Q: What does PET-MAD-S 1.6 (machine-learned potential) give for a neutral Rh vacancy (6-fold site) in Ag1 Rh5 Se8 in I-4m2, tetragonal (relative to the pure elements, supercell of 28 atoms)?
A: The formation energy is 2.51 eV.

Q: What does r2SCAN+D4+SOC give for a neutral In vacancy (site 1 of 4) in As3 Ga1 In4 Sb2 in Cm, monoclinic (relative to the pure elements, supercell of 30 atoms) (remark: doubtful: it includes the strain energy of another functional's geometry)?
A: The formation energy is 2.94 eV.

Task: estimate the HSE06 result for a neutral H interstitial in YMnPt6 in P4/mmm (32-atom cell, from the pure elements) (remark: doubtful: it includes the strain energy of another functional's geometry).
Answer: formation energy 0.10 eV

Task: estimate the BLYP result for a neutral La vacancy (6-fold site) in La8Ir3RhAu3 in R-3m (30-atom cell, from the pure elements) (remark: doubtful: it includes the strain energy of another functional's geometry).
Answer: formation energy 3.03 eV

Q: What does r2SCAN give for a neutral Ge vacancy (next to 1 Ge, 4 Si and 5 W) in Ge4 Mo1 Si4 W3 in P4mm, tetragonal (relative to the pure elements, supercell of 48 atoms)?
A: The formation energy is 1.72 eV.

Task: estimate the HSE06 result for a neutral Mo interstitial in Mo3 Se8 W1 in Imm2, orthorhombic (relative to the pure elements, supercell of 24 atoms) (remark: doubtful: it includes the strain energy of another functional's geometry).
Answer: formation energy 3.45 eV

Task: estimate the r2SCAN result for a neutral Pd vacancy (next to 6 Ag, 4 Pd and 2 Sn) in Ag5 Pd6 Sn1 in P2/m, monoclinic (relative to the pure elements, supercell of 24 atoms).
Answer: formation energy 1.05 eV

Task: estimate the PBEsol result for a neutral O vacancy (site 1 of 4) in NaScAs2O7 in C2 (33-atom cell, from the pure elements).
Answer: formation energy 2.81 eV

Task: estimate the r2SCAN result for neutral interstitial Li in Ga1 La1 O1 Se2 in Pca2_1, orthorhombic (relative to the pure elements, supercell of 40 atoms).
Answer: formation energy -0.24 eV

Q: What does rev-vdW-DF2 give for a neutral Te vacancy (next to 1 Mo and 2 Ta) in Mo3 Se6 Ta1 Te2 in Cm, monoclinic (relative to the pure elements, supercell of 24 atoms) (remark: doubtful: it includes the strain energy of another functional's geometry)?
A: The formation energy is 1.81 eV.

Task: estimate the HSE06 result for a neutral Zr vacancy (6-fold site) in Hf2 N4 Zr3 in P-3m1, trigonal (relative to the pure elements, supercell of 36 atoms) (remark: doubtful: it includes the strain energy of another functional's geometry).
Answer: formation energy 2.20 eV

Task: estimate the MS0 result for a neutral O interstitial in O5 Ti2 V1 in C2/c, monoclinic (relative to the pure elements, supercell of 32 atoms) (remark: doubtful: it includes the strain energy of another functional's geometry).
Answer: formation energy -0.86 eV